Computed values

Crystal  Space group  Functional  Result
BiZr₄Sb  I4mm, no. 107  r2SCAN  5s orbital population per Sb atom (occupied states) 1.4; centre of gravity of the occupied Sb 5s states with respect to the Fermi energy -10.37 eV; 5p orbital population per Sb atom (occupied states) 3.6; centre of gravity of the occupied Sb 5p states with respect to the Fermi energy -3.75 eV
C₁₃H₁₆N₂O₃Pd  P1̄, no. 2  r2SCAN+rVV10  2p orbital population per N atom (occupied states) 3.6; DOS-weighted average of E − E_VBM over occupied N 2p states -5.58 eV; 1s orbital population per H atom (occupied states) 0.6; DOS-weighted average of E − E_VBM over occupied H 1s states -5.78 eV; 4d orbital population per Pd atom (occupied states) 8.7; DOS-weighted average of E − E_VBM over occupied Pd 4d states -1.66 eV
LiHfNiAl  F-43m  r2SCAN  5d orbital population per Hf atom (occupied states) 3.3; DOS-weighted average of E − E_VBM over occupied Hf 5d states -1.76 eV; 3d orbital population per Ni atom (occupied states) 8.8; DOS-weighted average of E − E_VBM over occupied Ni 3d states -1.96 eV; 3p orbital population per Al atom (occupied states) 2.8; DOS-weighted average of E − E_VBM over occupied Al 3p states -2.09 eV
CoRu5Ga6  Immm  r2SCAN  3d orbital population per Co atom (occupied states) 7.9; centre of gravity of the occupied Co 3d states with respect to the Fermi energy -1.59 eV; 4d orbital population per Ru atom (occupied states) 7.5; centre of gravity of the occupied Ru 4d states with respect to the Fermi energy -2.07 eV; 4s orbital population per Ga atom (occupied states) 0.9; centre of gravity of the occupied Ga 4s states with respect to the Fermi energy -7.48 eV
C15H9Br3N2O4S  P-1  r2SCAN+rVV10  2p orbital population per N atom (occupied states) 3.9; DOS-weighted average of E − E_VBM over occupied N 2p states -5.75 eV; 3p orbital population per S atom (occupied states) 1.6; DOS-weighted average of E − E_VBM over occupied S 3p states -7.69 eV; 4p orbital population per Br atom (occupied states) 5.0; DOS-weighted average of E − E_VBM over occupied Br 4p states -2.61 eV
V₂CuBaO₇  Pnma, no. 62  r2SCAN+U  2p orbital population per O atom (occupied states) 4.9; DOS-weighted average of E − E_VBM over occupied O 2p states -2.44 eV
Al₂Ga₃Zn₂  Immm, no. 71  r2SCAN  3d orbital population per Zn atom (occupied states) 9.9; centre of gravity of the occupied Zn 3d states with respect to the Fermi energy -7.77 eV; 4s orbital population per Ga atom (occupied states) 1.2; centre of gravity of the occupied Ga 4s states with respect to the Fermi energy -6.24 eV; 4p orbital population per Ga atom (occupied states) 2.4; centre of gravity of the occupied Ga 4p states with respect to the Fermi energy -4.00 eV
PdPtGa4  P4/mmm  r2SCAN  4p orbital population per Ga atom (occupied states) 2.0; centre of gravity of the occupied Ga 4p states with respect to the Fermi energy -3.82 eV
Zn₂HgK₃F₉  P3̄m1, no. 164  r2SCAN  2p orbital population per F atom (occupied states) 5.8; DOS-weighted average of E − E_VBM over occupied F 2p states -2.90 eV
Bi7Sb3  R3m  r2SCAN+rVV10  6s orbital population per Bi atom (occupied states) 1.9; centre of gravity of the occupied Bi 6s states with respect to the Fermi energy -10.94 eV; 6p orbital population per Bi atom (occupied states) 3.1; centre of gravity of the occupied Bi 6p states with respect to the Fermi energy -2.77 eV; 5s orbital population per Sb atom (occupied states) 1.8; centre of gravity of the occupied Sb 5s states with respect to the Fermi energy -9.17 eV
TlLiSeO₄  P6₃, no. 173  r2SCAN  6s orbital population per Tl atom (occupied states) 1.9; DOS-weighted average of E − E_VBM over occupied Tl 6s states -2.09 eV; 6p orbital population per Tl atom (occupied states) 0.5; DOS-weighted average of E − E_VBM over occupied Tl 6p states -2.51 eV; 4p orbital population per Se atom (occupied states) 1.4; DOS-weighted average of E − E_VBM over occupied Se 4p states -5.45 eV
V₅Nb₅Si₆  Pm, no. 6  r2SCAN  4d orbital population per Nb atom (occupied states) 4.4; centre of gravity of the occupied Nb 4d states with respect to the Fermi energy -2.52 eV; 3d orbital population per V atom (occupied states) 4.0; centre of gravity of the occupied V 3d states with respect to the Fermi energy -1.99 eV; 3p orbital population per Si atom (occupied states) 2.9; centre of gravity of the occupied Si 3p states with respect to the Fermi energy -3.77 eV
AuCu₆Si  P6̄m2, no. 187  r2SCAN  3d orbital population per Cu atom (occupied states) 9.8; centre of gravity of the occupied Cu 3d states with respect to the Fermi energy -3.22 eV; 5d orbital population per Au atom (occupied states) 9.7; centre of gravity of the occupied Au 5d states with respect to the Fermi energy -5.38 eV; 3p orbital population per Si atom (occupied states) 3.4; centre of gravity of the occupied Si 3p states with respect to the Fermi energy -4.30 eV
SnIn₂La₂  C2/m, no. 12  r2SCAN  5p orbital population per In atom (occupied states) 2.1; centre of gravity of the occupied In 5p states with respect to the Fermi energy -2.07 eV; 5s orbital population per Sn atom (occupied states) 1.3; centre of gravity of the occupied Sn 5s states with respect to the Fermi energy -7.69 eV; 5p orbital population per Sn atom (occupied states) 2.7; centre of gravity of the occupied Sn 5p states with respect to the Fermi energy -2.57 eV
Bi2MoO6  Pbca  r2SCAN  2p orbital population per O atom (occupied states) 4.9; DOS-weighted average of E − E_VBM over occupied O 2p states -2.49 eV
FeRb₂Te₃O₁₂  R3̄m, no. 166  r2SCAN  5p orbital population per Te atom (occupied states) 1.3; DOS-weighted average of E − E_VBM over occupied Te 5p states -6.58 eV; 2p orbital population per O atom (occupied states) 5.0; DOS-weighted average of E − E_VBM over occupied O 2p states -3.29 eV